Compound & Space group & Case & Theory & Result \\
\hline
In2Ga3P5 & Imm2 & - & MACE-MPA-0 (machine-learned potential) & Hill shear modulus 36.54 GPa; isotropic Young's modulus in the Voigt–Reuss–Hill (VRH) scheme 94.17 GPa; Voigt-Reuss-Hill Poisson ratio ν$_{VRH}$ 0.289; Vickers hardness predicted by an empirical model 5.517 GPa; longitudinal wave speed c$_{L}$ in a polycrystal 5.375 km s⁻¹; transverse sound velocity v$_{t}$ of the polycrystalline aggregate 2.930 km s⁻¹ \\
In$_{2}$N$_{5}$Sc$_{2}$Y & R3m & uniaxial [0001] strain of +2.25%, laterally clamped & r2SCAN+rVV10 & calculated direct band gap 1.990 eV \\